Calculated properties

1. InAlN2 in P3m1, No. 156, pressurized to 6 GPa: hybrid DFT (HSE06) calculated direct band gap 2.209 eV [expt.: Al0.5In0.5N (alloy, wurtzite, P63mc): optical gap 2.56 eV (film, sputtered on sapphire, degenerate n-type 10^20-10^21 cm-3, Burstein-Moss shifted)]
2. Sc3Sb2Se in Immm, No. 71, under uniaxial strain of -3.6% in the [100] direction: WC electronic density of states near the Fermi level (within about 0.2 eV) 0.386 states/eV per atom
3. CdMg4S4Se in I-4m2, No. 119, -1.5% (110) biaxial strain: hybrid DFT (HSE06) calculated direct band gap 3.606 eV
4. BaPtGa3 in I4mm: SevenNet-l3i5 (machine-learned potential) bulk modulus K 56 GPa
5. CaLaNO in R3m, No. 160: SCAN+rVV10 average electron effective mass 0.62 m₀
6. PrOF in P4/nmm: hybrid DFT (HSE06) largest on-site spin moment 1.903 μ_B
7. BeLi2SnS4 in I-4, No. 82: HSE06+BSE binding energy E_bind of the lowest momentum-direct exciton 0.364 eV, photon energy of the first optically allowed exciton resonance 3.292 eV, RI at 589 nm (incl. excitons) 2.420
8. WNi2 in Cmcm, No. 63: DFT (PBEsol) heat of formation -0.11 eV atom⁻¹
9. Cu3Au-type MnPt3, +1% (111) biaxial strain: DFT (PBEsol) electronic density of states near the Fermi level (within about 0.2 eV) 0.825 states/eV per atom, average Fermi velocity 4.006 10⁵ m/s, spin polarisation in the vicinity of the Fermi level 28.75 %, largest on-site spin moment 3.790 μ_B, E(ε) − E(0) 3.951 meV atom⁻¹, ⟨σ∥⟩ (tension positive) 4.207 GPa [expt.: unstrained MnPt3 (Cu3Au type, Pm-3m): ordered moment 3.6 μB (for Mn, 77 K, atomically ordered)]
10. ScNi4Cu in F-43m, No. 216: revTPSS (remark: doubtful: it includes the strain energy of another functional's geometry) heat of formation -0.28 eV atom⁻¹
11. Hf2RuZn in Fm-3m, No. 225: DFT (PBEsol) (remark: without LO-TO splitting) highest phonon wavenumber at q = 0 (without LO–TO splitting) 178 1/cm
12. SnGeSi6 in Pm, No. 6, sheared by +2.25% between the [100] and [001] axes: LC-ωPBE calculated direct band gap 4.898 eV